rhombohedral LaAlO3 (No. 167), N_O–Vac_Al pair by HSE -> metastable (−/2−) thermodynamic transition level above the valence band edge 2.87 eV, metastable (−/2−) thermodynamic transition level below the conduction band edge 2.59 eV, metastable (2−/3−) thermodynamic transition level above the valence band edge 2.21 eV, metastable (2−/3−) thermodynamic transition level below the conduction band edge 3.26 eV